Calculated properties

Cs2AuRhO4 [Amm2, #38]; r2SCAN; magnetic moment per atom: 0.0 μB/atom
Fe2Be [I4/mcm]; PBE; magnetic moment per atom: 1.3 μB/atom
TlAuI2 [I4/mcm, #140]; r2SCAN+rVV10; magnetic moment per atom: 0.0 μB/atom
CrIClF [Fddd, #70]; r2SCAN+U; magnetic moment per atom: 0.0 μB/atom